Calculated properties

crystal	space group	system	method	remark	result
Cu2 Hg1 Sn1 Te4	I-42m, #121	-	DFT-HSE06	-	theoretical largest eigenvalue gap in the neighborhood of the Fermi level 0.383 eV; theoretical energy of the lowest unoccupied state relative to the highest occupied state 0.383 eV
As3 Mo1 Ta1	C2/m, #12	-	DFT-r2SCAN	-	average DOS within approximately ±0.4 eV of the Fermi level 0.429 states/eV per atom
Co9 Cu1 Ta1 W1	R3m, #160	titanium substituting for tantalum, sublattice concentration 1/4	DFT-r2SCAN	doubtful	average DOS within approximately ±0.4 eV of the Fermi level 0.761 states/eV per atom; near-EF spin polarization -62.07 %; net spin magnetic moment per cell 39.7 Bohr magnetons; maximum local spin moment 1.679 Bohr magnetons
Nb1 Zn5 Zr4 (110)	P4/mmm, #123	4.8-Å-thick slab	optB88-vdW	-	average DOS within approximately ±0.2 eV of the Fermi level 1.201 states/eV per atom
Cd1 Hg3 S2 Se2	Cmm2, #35	-	PET-MAD-S 1.6 (machine-learned potential)	-	cell volume per atom 28 Å^3/atom
As1 F1 O1	P21/c, #14	phosphorus substituting for arsenic, sublattice concentration 1/8	HSE06+D3	-	theoretical largest eigenvalue gap in the neighborhood of the Fermi level 5.098 eV; theoretical energy of the lowest unoccupied state relative to the highest occupied state 5.098 eV
Al4 Ni1 Pt1 Ru2	P4mm, #99	-	DFT-HSE06	-	average DOS within approximately ±0.2 eV of the Fermi level 0.251 states/eV per atom
Au1 Pd2 Zn1	P4/mmm, #123	mercury substituting for gold, sublattice concentration 1/8	DFT-PBEsol	-	ΔE_sub -0.4 eV
IrPt3	P4/nmm	(100) surface, 4.1 Å film	DFT-PBEsol	-	average DOS within approximately ±0.2 eV of the Fermi level 2.200 states/eV per atom
Ge1 Pb4 Se5	I4, #79	-	SOGGA	-	electron band mass 0.38 m_0
As1 F6 In1 (11-20)	R-3, #148	3.8-Å-thick slab	r2SCAN+SOC	-	theoretical Eg (direct) 4.804 eV
As4 Cu1 Pd1 Sr2	-	(110)-oriented film, about 8 Å thick, orientation given in the ordered crystal's axes, with cobalt in place of the outermost palladium	BEEF-vdW	-	WF 3.9 eV